| Compound | Space group | System | Theory | Phonon-limited resistivity at 77 K by Ziman's formula in r2SCAN, with any correction for spin-orbit coupling [μΩ cm] |
|---|---|---|---|---|
| rhombohedral Hf₃O₂ | R-3c | spin-orbit: if heavy | the Boltzmann equation for a metal (r²SCAN, scaled by Ziman's formula, with PBEsol's spin-orbit correction) | 9.17 |